Calculated properties

| compound | space group | system | method | remark | result |
|---|---|---|---|---|---|
| PtCu3 | Pm-3m | +2% biaxial strain in the (110) plane, other dimensions held | HSE06 | doubtful | mean carrier speed at the Fermi energy 8.589 10⁵ m/s |
| DyO2Rb | R-3m, #166 | - | PBEsol | - | mean carrier speed at the Fermi energy 0.466 10⁵ m/s; near-E_F spin polarization -100 %; maximum spin magnetic moment on a single atom 4.809 μB |
| Pd3Ru | Pm-3m, #221 | - | rSCAN | doubtful | mean carrier speed at the Fermi energy 3.436 10⁵ m/s |
| Hg2PdTa | P4/mmm, #123 | in the unit cell of ZrPdHg2 | MS-PBEl | doubtful | mean carrier speed at the Fermi energy 3.414 10⁵ m/s |
| hexagonal close-packed magnesium | - | +2% equibiaxial strain in (0001) | TPSS | - | mean carrier speed at the Fermi energy 10.04 10⁵ m/s |
| AuPTe | Cm, #8 | -1.2% uniaxial strain parallel to [010] | MGGAC | doubtful | mean carrier speed at the Fermi energy 6.844 10⁵ m/s |
| Hf2InN | R-3m, #166 | -1% uniaxial strain parallel to [11-20] | PBEsol | doubtful | mean carrier speed at the Fermi energy 4.604 10⁵ m/s |
| cubic titanium hydride | - | +2% uniaxial strain parallel to [110] | r2SCAN | doubtful | mean carrier speed at the Fermi energy 2.511 10⁵ m/s |
| Ni3Pd | C2/m, #12 | spin polarization neglected | LDA | - | mean carrier speed at the Fermi energy 1.735 10⁵ m/s |
| NbPt | P4/nmm, #129 | in the unit cell of NbCu | MS-B86bl | doubtful | mean carrier speed at the Fermi energy 4.797 10⁵ m/s |
| InBi2 | P6/mmm | - | optB88-vdW | doubtful | mean carrier speed at the Fermi energy 10.08 10⁵ m/s |
| CsCl-type AlIr | - | (111) in-plane biaxial strain of +1.5%, no out-of-plane cell relaxation | GW (G0W0 from PBE) | doubtful | mean carrier speed at the Fermi energy 4.081 10⁵ m/s |